## Nb5Ga4 [P6_3/mcm, no. 193]
r²SCAN results
d_NN(Nb–Ga): 2.61 Å
Nb–Nb nearest-neighbor distance: 2.72 Å

## Mg3Zn8Ga [R3m]
r²SCAN results
mean atoms-in-molecules (AIM) basin volume for Mg: 6.6 Å³
mean atoms-in-molecules (AIM) basin volume for Zn: 19.0 Å³
mean atoms-in-molecules (AIM) basin volume for Ga: 21.0 Å³

## La6Co2Pd [P-31m, no. 162]
r2SCAN+rVV10 results
ρλ product along the least favorable axis: 21.9 ×10⁻¹⁶ Ω m²

## Fe4Rh [I4/m, no. 87]
r²SCAN results
density of states at the Fermi level: 0.44 per eV per atom

## ScInSe2 [R3m, no. 160]
r2SCAN+rVV10 shifted to the HSE06 gap results
calculated optical absorption onset relative to E_g: 1.79 eV
photon energy hν at the 10 per micron onset of direct absorption: 2.33 eV
direct optical absorption coefficient α at λ = 589 nm: 0.60 per μm
ideal solar cell efficiency for a 0.5 μm thick absorber with direct absorption only: 1.3 %

## Ba7BrClF12 [P-6, no. 174]
r²SCAN results
mean atoms-in-molecules (AIM) basin volume for Ba: 23.6 Å³
mean atoms-in-molecules (AIM) basin volume for Br: 35.1 Å³
mean atoms-in-molecules (AIM) basin volume for Cl: 31.5 Å³
mean atoms-in-molecules (AIM) basin volume for F: 15.2 Å³

## C32H28CuN4O8 [P-1, no. 2]
HSE results
largest unsigned sphere-projected magnetic moment among copper sites: 0.73 Bohr magnetons

## Sr2Pb2GdCu3O8 [P4/mmm, no. 123]
r²SCAN results
m* of holes parallel to the (001) plane: 0.41 m_0